Calculated properties

Task: estimate the DFT (PBEsol) result for CuAgB2Se4 [No. 2] (remark: doubtful: the cell and its end members may not have kept one structure).
Answer: energy of mixing from CuBSe2 and AgBSe2 in the C2/m structure 1.810 meV/atom